First-principles data

freestanding (100)-oriented HfO2 thin film 6 cation layers thick, cut from the ferroelectric orthorhombic Pca2_1 phase, c is the polar axis, 1×2 cell, bare, 2 In substituting Hf plus 1 missing O per 51 Å² cell, in the film's middle layers; one-shot HSE06 on r²SCAN+rVV10 orbitals and geometries (remark: not checked against measurements; the doped film is only metastable; includes a rearrangement of a face); In solution energy with bixbyite In2O3 as the In source and monoclinic HfO2 as the sink 0.842 eV per In